Simulation summary

LAK on r2SCAN geometries gives a Ga atom (neighbours O at 1.84, 1.93, 1.94, 1.98 and 2.11 Å; nearest metal Zn at 2.91 Å; 4.17 Å from the defect) at interstitial H (charge 0; as H on metal; nearest metals Zn at 1.7 Å, Zn at 1.8 Å, Zn at 3.0 Å, Zn at 3.1 Å and Zn at 3.3 Å) in non-crystalline Ga-Zn oxide of metal composition Ga:Zn = 1:5 (remark: a learned potential made the glass; the isotropic part lacks core polarization; this form is never the stable one in HSE06) an isotropic hyperfine coupling a_iso of gallium-69 of -25.5 MHz, a ⁶⁹Ga hyperfine tensor eigenvalue closest to zero of -23.8 MHz, a principal ⁶⁹Ga hyperfine coupling constant of intermediate magnitude of -26.4 MHz and a principal value of A(⁶⁹Ga) with the largest magnitude of -26.5 MHz.
LAK on r2SCAN geometries gives a Ga atom (neighbours O at 1.82, 1.83, 1.84 and 1.88 Å; H at 2.08 Å; nearest metal Zn at 2.87 Å; 2.0 Å from the defect) at an O vacancy holding two H (charge +1; as two H on metals; the missing O was bonded to 2 Ga and 1 Zn; nearest metals Ga at 2.0 Å, Zn at 2.0 Å, Ga at 2.4 Å, Zn at 3.1 Å and Ga at 3.2 Å) in non-crystalline Ga-Zn oxide of metal composition Ga:Zn = 1:1 (remark: a learned potential made the glass; the structure isn't a minimum in HSE06; the isotropic part lacks core polarization; this form is never the stable one in HSE06) an isotropic hyperfine coupling a_iso of gallium-69 of -63.2 MHz, a ⁶⁹Ga hyperfine tensor eigenvalue closest to zero of -49.7 MHz, a principal ⁶⁹Ga hyperfine coupling constant of intermediate magnitude of -67.9 MHz and a principal value of A(⁶⁹Ga) with the largest magnitude of -72.1 MHz.
HSE06 on r2SCAN geometries predicts that a Ga atom (neighbours O at 1.84, 1.84, 1.85 and 1.90 Å; nearest metal Ga at 3.17 Å; 4.08 Å from the defect) at an O vacancy (charge +1; the missing O was bonded to 3 Ga; nearest metals Ga at 1.6 Å, Ga at 1.8 Å, Ga at 2.1 Å, Ga at 3.2 Å and Ga at 3.9 Å) in non-crystalline In-Ga oxide of metal composition In:Ga = 1:5 (remark: not checked against measurements; a learned potential made the glass; this method's Ga and In couplings were 30 to 70% too small in two measured radicals; the isotropic part lacks core polarization; this form is never the stable one in HSE06) has an isotropic hyperfine coupling a_iso of gallium-69 of 64.0 MHz, a ⁶⁹Ga hyperfine tensor eigenvalue closest to zero of 60.6 MHz, a principal ⁶⁹Ga hyperfine coupling constant of intermediate magnitude of 60.6 MHz and a principal value of A(⁶⁹Ga) with the largest magnitude of 70.7 MHz.
r2SCAN predicts that a Ga atom (neighbours O at 1.89, 1.93, 2.04 and 2.17 Å; H at 1.97 Å; nearest metal Ga at 2.72 Å; 1.76 Å from the defect) with the most spin in its sphere at an O vacancy holding one H (charge 0; as H on metal; the missing O was bonded to 2 Ga and 1 Zn; nearest metals Ga at 1.8 Å, Zn at 2.0 Å, Ga at 2.2 Å, Ga at 2.6 Å and Ga at 2.8 Å) in non-crystalline Ga-Zn oxide of metal composition Ga:Zn = 5:1 (remark: not checked against measurements; a learned potential made the glass; this method's Ga and In couplings were 30 to 70% too small in two measured radicals; the isotropic part lacks core polarization; this form is never the stable one in HSE06) has an isotropic hyperfine coupling a_iso of gallium-69 of 2002 MHz, a ⁶⁹Ga hyperfine tensor eigenvalue closest to zero of 1960 MHz, a principal ⁶⁹Ga hyperfine coupling constant of intermediate magnitude of 1961 MHz and a principal value of A(⁶⁹Ga) with the largest magnitude of 2084 MHz.
HSE06 on r2SCAN geometries predicts that a Ga atom (neighbours O at 1.82, 1.83, 1.85 and 1.89 Å; nearest metal Zn at 3.13 Å; 4.71 Å from the defect) at an O vacancy (charge +1; the missing O was bonded to 2 Ga and 1 Zn; nearest metals Ga at 1.8 Å, Zn at 2.1 Å, Ga at 2.7 Å, Zn at 3.1 Å and Zn at 3.6 Å) in amorphous InGaZnO4 of low density (5.24 g/cm³) (remark: not checked against measurements; a learned potential made the glass; this method's Ga and In couplings were 30 to 70% too small in two measured radicals; the isotropic part lacks core polarization; this form is never the stable one in HSE06) has an isotropic hyperfine coupling a_iso of gallium-69 of 54.6 MHz, a ⁶⁹Ga hyperfine tensor eigenvalue closest to zero of 51.9 MHz, a principal ⁶⁹Ga hyperfine coupling constant of intermediate magnitude of 52.3 MHz and a principal value of A(⁶⁹Ga) with the largest magnitude of 59.5 MHz.
LAK on r2SCAN geometries predicts that a Ga atom (neighbours O at 1.85, 1.86, 1.99, 2.02 and 2.05 Å; nearest metal Ga at 2.72 Å; 2.43 Å from the defect) at an O vacancy (charge +1; the missing O was bonded to 2 Ga and 1 Zn; nearest metals Ga at 1.9 Å, Zn at 2.3 Å, Ga at 2.4 Å, Ga at 2.9 Å and Ga at 3.3 Å) in non-crystalline Ga-Zn oxide of metal composition Ga:Zn = 2:1 (remark: not checked against measurements; a learned potential made the glass; the isotropic part lacks core polarization; this form is never the stable one in HSE06) has an isotropic hyperfine coupling a_iso of gallium-69 of 36.5 MHz, a ⁶⁹Ga hyperfine tensor eigenvalue closest to zero of 33.7 MHz, a principal ⁶⁹Ga hyperfine coupling constant of intermediate magnitude of 33.7 MHz and a principal value of A(⁶⁹Ga) with the largest magnitude of 42.1 MHz.
r2SCAN gives a Ga atom (neighbours O at 1.85, 1.85 and 1.86 Å; nearest metal Zn at 3.06 Å; 1.83 Å from the defect) with the most spin in its sphere at an O vacancy (charge +1; the missing O was bonded to 1 In, 2 Ga and 1 Zn; nearest metals Ga at 1.8 Å, In at 2.4 Å, Ga at 2.4 Å, Zn at 2.4 Å and Ga at 3.5 Å) in amorphous In-Ga-Zn oxide (In:Ga:Zn = 1:2:1) (remark: not checked against measurements; a learned potential made the glass; this method's Ga and In couplings were 30 to 70% too small in two measured radicals; the isotropic part lacks core polarization; this form is never the stable one in HSE06) an isotropic hyperfine coupling a_iso of gallium-69 of 2073 MHz, a ⁶⁹Ga hyperfine tensor eigenvalue closest to zero of 2001 MHz, a principal ⁶⁹Ga hyperfine coupling constant of intermediate magnitude of 2002 MHz and a principal value of A(⁶⁹Ga) with the largest magnitude of 2214 MHz.
LAK on r2SCAN geometries gives a Ga atom (neighbours O at 1.83, 1.84, 1.85 and 1.87 Å; nearest metal Ga at 3.03 Å; 4.59 Å from the defect) at an O vacancy (charge +1; the missing O was bonded to 3 Ga; nearest metals Ga at 1.9 Å, Ga at 2.2 Å, Ga at 2.3 Å, Ga at 3.3 Å and Ga at 3.4 Å) in amorphous Ga2O3 (remark: not checked against measurements; a learned potential made the glass; the isotropic part lacks core polarization; this form is never the stable one in HSE06) an isotropic hyperfine coupling a_iso of gallium-69 of 55.5 MHz, a ⁶⁹Ga hyperfine tensor eigenvalue closest to zero of 52.2 MHz, a principal ⁶⁹Ga hyperfine coupling constant of intermediate magnitude of 52.5 MHz and a principal value of A(⁶⁹Ga) with the largest magnitude of 61.7 MHz.
LAK on r2SCAN geometries predicts that a Ga atom (neighbours O at 1.91, 1.93, 2.03 and 2.04 Å; H at 1.75 Å; nearest metal In at 2.95 Å; 1.58 Å from the defect) at an O vacancy holding one H (charge 0; as H on metal; the missing O was bonded to 2 In and 1 Ga; nearest metals Ga at 1.6 Å, In at 1.8 Å, In at 3.2 Å, Ga at 3.2 Å and Zn at 3.5 Å) in amorphous In-Ga-Zn oxide (In:Ga:Zn = 2:1:2) (remark: not checked against measurements; a learned potential made the glass; the isotropic part lacks core polarization; this form is never the stable one in HSE06) has an isotropic hyperfine coupling a_iso of gallium-69 of -95.0 MHz, a ⁶⁹Ga hyperfine tensor eigenvalue closest to zero of -66.0 MHz, a principal ⁶⁹Ga hyperfine coupling constant of intermediate magnitude of -108 MHz and a principal value of A(⁶⁹Ga) with the largest magnitude of -110 MHz.
LAK on r2SCAN geometries gives a Ga atom (neighbours O at 1.83, 1.90 and 1.90 Å; nearest metal Ga at 2.99 Å; 1.69 Å from the defect) with the most spin in its sphere at an O vacancy (charge +1; the missing O was bonded to 3 Ga; nearest metals Ga at 1.7 Å, Ga at 1.7 Å, Zn at 3.1 Å, Ga at 3.3 Å and Zn at 3.3 Å) in amorphous In-Ga-Zn oxide (In:Ga:Zn = 1:3:2) (remark: not checked against measurements; a learned potential made the glass; the isotropic part lacks core polarization; this form is never the stable one in HSE06) an isotropic hyperfine coupling a_iso of gallium-69 of 2016 MHz, a ⁶⁹Ga hyperfine tensor eigenvalue closest to zero of 1943 MHz, a principal ⁶⁹Ga hyperfine coupling constant of intermediate magnitude of 1944 MHz and a principal value of A(⁶⁹Ga) with the largest magnitude of 2161 MHz.
LAK on r2SCAN geometries gives a Ga atom (neighbours O at 1.85, 1.86, 1.86 and 1.87 Å; nearest metal Ga at 3.09 Å; 2.93 Å from the defect) at interstitial H (charge 0; as H on metal; nearest metals Zn at 1.7 Å, Zn at 1.8 Å, Ga at 2.9 Å, Ga at 3.0 Å and In at 3.1 Å) in amorphous InGaZnO_x (In/Ga/Zn molar ratio 1/4/1) (remark: a learned potential made the glass; the structure isn't a minimum in HSE06; the isotropic part lacks core polarization; this form is never the stable one in HSE06) an isotropic hyperfine coupling a_iso of gallium-69 of -32.4 MHz, a ⁶⁹Ga hyperfine tensor eigenvalue closest to zero of -31.2 MHz, a principal ⁶⁹Ga hyperfine coupling constant of intermediate magnitude of -32.2 MHz and a principal value of A(⁶⁹Ga) with the largest magnitude of -33.9 MHz.
r2SCAN gives a Ga atom (neighbours O at 1.85, 1.85 and 1.86 Å; nearest metal Ga at 3.10 Å; 1.73 Å from the defect) with the most spin in its sphere at an O vacancy (charge +1; the missing O was bonded to 1 In, 1 Ga and 2 Zn; nearest metals Ga at 1.7 Å, Zn at 2.2 Å, In at 2.4 Å, Zn at 2.9 Å and Ga at 3.2 Å) in amorphous InGaZnO_x (In/Ga/Zn molar ratio 1/1/2) (remark: not checked against measurements; a learned potential made the glass; this method's Ga and In couplings were 30 to 70% too small in two measured radicals; the isotropic part lacks core polarization; this form is never the stable one in HSE06) an isotropic hyperfine coupling a_iso of gallium-69 of 1564 MHz, a ⁶⁹Ga hyperfine tensor eigenvalue closest to zero of 1496 MHz, a principal ⁶⁹Ga hyperfine coupling constant of intermediate magnitude of 1498 MHz and a principal value of A(⁶⁹Ga) with the largest magnitude of 1698 MHz.
r2SCAN predicts that a Ga atom (neighbours O at 1.83, 1.90, 2.01, 2.03 and 2.07 Å; nearest metal Ga at 2.98 Å; 2.09 Å from the defect) at an O vacancy (charge +1; the missing O was bonded to 1 In and 3 Ga; nearest metals Ga at 2.1 Å, In at 2.1 Å, Ga at 2.2 Å, Ga at 2.4 Å and Ga at 3.2 Å) in amorphous In-Ga oxide (In:Ga = 1:2) (remark: not checked against measurements; a learned potential made the glass; it may ionize in a larger cell; this method's Ga and In couplings were 30 to 70% too small in two measured radicals; the isotropic part lacks core polarization; this form is never the stable one in HSE06) has an isotropic hyperfine coupling a_iso of gallium-69 of 149 MHz, a ⁶⁹Ga hyperfine tensor eigenvalue closest to zero of 144 MHz, a principal ⁶⁹Ga hyperfine coupling constant of intermediate magnitude of 145 MHz and a principal value of A(⁶⁹Ga) with the largest magnitude of 159 MHz.
LAK on r2SCAN geometries predicts that the metal with the most spin at an O vacancy (charge +1) in amorphous InGaZnO_x (In/Ga/Zn molar ratio 1/3/6) (remark: not checked against measurements; a learned potential made the glass; the isotropic part lacks core polarization; such forms are almost never the stable ones; some sites may ionize in a larger cell) has an isotropic ⁶⁹Ga hyperfine coupling (highest of 24 sites where that is Ga) of 3420 MHz and a scatter (1σ) of the isotropic ⁶⁹Ga hyperfine coupling (over 24 sites where that is Ga) of 846 MHz.
LAK on r2SCAN geometries gives a Ga atom (neighbours O at 1.80, 1.86 and 1.87 Å; nearest metal Zn at 3.00 Å; 2.33 Å from the defect) with the most spin in its sphere at an O vacancy holding one H (charge 0; as H on metal; the missing O was bonded to 2 In, 1 Ga and 1 Zn; nearest metals Zn at 2.0 Å, In at 2.3 Å, In at 2.3 Å, Ga at 2.3 Å and Ga at 3.3 Å) in amorphous InGaZnO_x (In/Ga/Zn molar ratio 4/1/1) (remark: not checked against measurements; a learned potential made the glass; it may ionize in a larger cell; the isotropic part lacks core polarization; this form is never the stable one in HSE06) an isotropic hyperfine coupling a_iso of gallium-69 of 1034 MHz, a ⁶⁹Ga hyperfine tensor eigenvalue closest to zero of 982 MHz, a principal ⁶⁹Ga hyperfine coupling constant of intermediate magnitude of 985 MHz and a principal value of A(⁶⁹Ga) with the largest magnitude of 1135 MHz.